HSE06 run on chalcopyrite silver indium diselenide finished: calculated band gap = 0.94 eV [lab value: band gap = 1.24 eV (chalcopyrite)]
PBEsol run on RbKCa2P2 (P4mm) finished: static dielectric constant κ = 14.4